DFT-PBEsol gives Pb2Ag2Bi2Se3S3 (space group #6) a hole effective mass mh* harmonically averaged over directions of 0.387 mₑ.
HSE12 predicts that CaCuO2 (space group #65) (at a pressure of 8 GPa) (remark: doubtful) has a theoretical minimum vertical band gap of 0.580 eV.
DFT-HSE06 predicts that Ba3ZnTaNbO9 (space group #156) has a mass per unit volume of 7.236 g/cm^3, an average nearest-neighbor distance of 2.152 Å, a lattice parameter a of 5.777 Å, a cell parameter along the c axis of 7.107 Å and an average Ba-site bond length (12 nearest neighbors) of 2.894 Å.
Experiment gives Ar (fcc, Fm-3m) a density of 1.771 g/cm³ (0 K). HSE06+D3 gives argon (Ar) (space group #166) a mass per unit volume of 1.567 g/cm^3.
PET-OMat-S (machine-learned potential) gives Ti2Pt3 (space group #63) an arithmetic mean of the Voigt and Reuss shear moduli of 51.96 GPa, a Hill Young's modulus EH of 142.5 GPa, a polycrystalline Poisson's ratio ν (Hill average) of 0.371, a longitudinal wave speed cL in a polycrystal of 4.222 km/s, a speed of sound (shear waves, polycrystal) of 1.909 km/s and a Debye temperature ΘD from the average sound velocity of 255.1 K.
PBEsol+SOC gives CaC2-type yttrium dicarbide ([110] axis strained uniaxially by -1%) a mean density of states in a window of roughly ±0.2 eV centred on EF of 0.248 states/eV per atom, a Fermi velocity averaged over the Fermi surface of 9.492 10⁵ m/s, an E_strained − E_unstrained of 0.972 meV per atom and a uniaxial normal stress (compression negative) of -2.338 GPa.
DFT-HSE06 predicts that Mg2CdHgTe4 (space group #82) has a lattice parameter a of 6.501 Å, a cell parameter along the c axis of 13.06 Å, a mass per unit volume of 5.248 g/cm^3, an average nearest-neighbor distance of 2.807 Å, a minimum first-shell distance around Mg of 2.794 Å and a distance from magnesium to the furthest atom in its first coordination sphere of 2.794 Å.
PET-OMat-S (machine-learned potential) predicts that Hg3ZnSTe3 (space group #160) has an arithmetic mean of the Voigt and Reuss shear moduli of 14.19 GPa, a Hill Young's modulus EH of 37.82 GPa, an elastic tensor component C11 of 62.20 GPa, an elastic tensor component C12 of 28.61 GPa, an elastic tensor component C13 of 22.43 GPa and an elastic tensor component C33 of 67.63 GPa.
PET-OMat-S (machine-learned potential) predicts that BaPt3B (space group #99) has an elastic tensor component C44 of 43.10 GPa, a polycrystalline Poisson's ratio ν (Hill average) of 0.354, a longitudinal wave speed cL in a polycrystal of 3.746 km/s, a speed of sound (shear waves, polycrystal) of 1.782 km/s and a Debye temperature ΘD from the average sound velocity of 227.8 K.
DFT-r2SCAN gives CdZnSSe (space group #186) a mean atomic volume of 24.1 A^3/atom.
DFT-HSE06 predicts that Pb7S2Se2Te3 (space group R-3m) has a theoretical band gap of 0.94 eV.
DFT-PBEsol predicts that Zr3Ti3Ga2 (space group P-6m2) (remark: doubtful: the average over energy may be far from the value at the Fermi level itself, and can even change the other way) has a mean density of states in a window of roughly ±0.2 eV centred on EF of 0.925 states/eV per atom.
mBEEF predicts that YLu2Au3 (space group #123) (remark: doubtful: it includes the strain energy of another functional's geometry) has a heat of formation of -1.03 eV atom⁻¹.
rMS-RPBEl gives GaPbBi2 (space group Fm-3m) (on the lattice of GaSnBi2) (remark: doubtful) a mean density of states in a window of roughly ±0.2 eV centred on EF of 0.623 states/eV per atom and a Fermi velocity averaged over the Fermi surface of 9.745 10⁵ m/s.
vdW-DF3-opt2 gives RhGe2 (space group #225) a mean atomic volume of 17.0 A^3/atom.
DFT-PBEsol predicts that MgAg2SnSe4 (space group #82) has a mean atomic volume of 26.7 A^3/atom.